First-principles data

Au₃BaGa₂ [P-3m1, #164]; DFT (PBE); average DOS within approximately ±0.4 eV of the Fermi level: 0.415 states/eV per atom
ordered Hf₀.₂₅Ti₁.₇₅N [Amm2, #38], N-site S (site 1 of 3), 1 in every 8 substituted; r2SCAN+rVV10; average DOS within approximately ±0.4 eV of the Fermi level: 0.472 states/eV per atom